First-principles data

Compound & System & Method & Remark & Total electron-impact ionization cross section at 15 eV [Å²] & Total electron-impact ionization cross section at 20 eV [Å²] & Total electron-impact ionization cross section at 30 eV [Å²] & Total electron-impact ionization cross section at 50 eV [Å²] & Total electron-impact ionization cross section at 70 eV [Å²] & Total electron-impact ionization cross section at 100 eV [Å²] \\
\hline
gaseous SiF3(NCO) & name: trifluoro(isocyanato)silane & binary-encounter-Bethe (BEB) theory on G0W0 levels//ωB97X-D3(BJ) & not checked against measurements & 0.249 & 1.38 & 4.43 & 7.76 & 9.12 & 9.67 \\